Compound & Theory & Calculated E$_{g}$ [eV] \\
\hline
half-Heusler PbNiTi & HSE06 hybrid DFT & 0.46 \\